Q: What does r2SCAN+rVV10 on rescaled PBEsol geometries give for the step along [010] on the Al-ended (100) surface of RuAl (Pm-3m) (unreconstructed, one layer high) (remark: this method missed its lab check; not resolved from 1)?
A: The edge energy per length divided by that of the step parallel to [011] is 1.01.